Hg2SeS (space group P-4m2)
functional: Stillinger-Weber (force field)
Debye temperature derived from elastic moduli: 182.6 K

SrPbO3 (space group Imma)
functional: DFT (PBEsol)
Debye temperature derived from elastic moduli: 329.1 K

HfRbKCl6 (space group F-43m)
functional: DFT (PBEsol)
Debye temperature derived from elastic moduli: 172.5 K

Ru3MoSi4 (space group P-6m2)
functional: PET-OMat-S (machine-learned potential)
Debye temperature derived from elastic moduli: 494.4 K

Na2ClF (space group P4/mmm)
functional: DFT (PBE)
Debye temperature derived from elastic moduli: 358.2 K

Al2GaInO6 (space group R3)
functional: SevenNet-0 (machine-learned potential)
Debye temperature derived from elastic moduli: 600.3 K

L10 PdAu (space group P4/mmm)
functional: PET-OMat-S (machine-learned potential)
Debye temperature derived from elastic moduli: 179.1 K

SnZrHf2O8 (space group P1)
functional: MACE-MPA-0 (machine-learned potential)
Debye temperature derived from elastic moduli: 469.4 K